Computed values

RPBE predicts that an ordered alloy with Zn on 1 of 16 Si sites in Si (space group Fd-3m) (neutral Si15Zn cell of symmetry F-43m, in shear on (111) along [11-2], other stresses relaxed) has a true shear stress τ at γ = 1.4% of 0.44 GPa, a true shear stress τ at γ = 3.5% of 1.08 GPa, a true shear stress τ at γ = 7% of 2.19 GPa, a true shear stress τ at γ = 10.5% of 3.31 GPa, a true shear stress τ at γ = 14% of 4.39 GPa and a true shear stress τ at γ = 17.5% of 5.27 GPa.